C<sub>4</sub>H<sub>5</sub>AsO<sub>4</sub>S (P-1, #2)
functional: rVV10
remark: doubtful
lattice parameter b: 7.424 Å